## LuYCo4 [Immm], (011) surface
r²SCAN results
surface energy: 1.60 J/m²

## GeSi₁₁C₁₂ [P4̄m2, #115], (001) slab
r²SCAN results
surface energy: 3.16 J/m²